formula  system  functional  remark  ΔETS relative to the clean surface (gas-phase reference for both) [eV]
the reaction Rh(MeCp)(chd)* + O* → Rh(cyclo[CH2CHCHCHCHCH])(MeCp)* + OH* on Rh(211) precovered with 7.9 O per nm²  1.78 nm² cell, chd: 1,3-cyclohexadiene  rev-vdW-DF2  this method missed its lab check on clean surfaces' barriers; the layer rearranges into a higher form than its reference, and a lower one may exist; it binds differently on the clean surface; the clean surface's cell may differ in width  2.52